V_O with added H near the a-ZrO2/a-Al2O3 interface, d_int = 5.4 Å (in a-ZrO2, from interface #1)
functional: r2SCAN
remark: one site in one model; includes a wider rearrangement of the stack; its depth differs with its charge; not checked against measurements
H binding energy relative to interstitial H 5.8 Å into a-ZrO2, positive if bound, E_F at the CBM of a-ZrO2: 0.82 eV